With r2SCAN meta-GGA, we obtain for Pd3Zn2 in Cmmm a net magnetic moment of 0.00 μB per atom.

With r²SCAN+rVV10, we obtain for CuPd3O4 in Pnnm a free path beyond which half of the heat is carried at 300 K by the Boltzmann equation in r2SCAN of 168.0 nm and a share of the heat-carrying phonons' scattering that is by four-phonon collisions at 300 K by the Boltzmann equation in r2SCAN of 9.4 %.

Calculations on the (110) surface plane of ordered AgIn0.5Ga0.5TeSe in P1 with r2SCAN meta-GGA yield a surface energy of 0.32 J/m².

Calculations on ScTi2Ru3 in P4/mmm with r2SCAN meta-GGA yield a formation energy of -0.78 eV per atom.

With optB86b-vdW, we obtain for TiIn2 in P6/mmm a largest atomic moment of 0.77 μB, a magnetisation of 0.18 T, a size of the spin polarisation at Fermi level of 43 % and a lead of parallel spins over the best other order of 29 meV per magnetic atom.

With r2SCAN meta-GGA, we obtain for Al3Ge2Sb2 in R3 a shear modulus of 20 GPa and a Young's modulus of 54 GPa.

Calculations on TaSi in Cmcm with r2SCAN meta-GGA yield a net magnetic moment of 0.00 μB per atom.

With r²SCAN+rVV10, we obtain for LiLuMg18Se16S4 in P3m1 a density of 4.16 g/cm³, an energy above competing phases of 26 meV/atom and a cohesive energy of 3.89 eV/atom.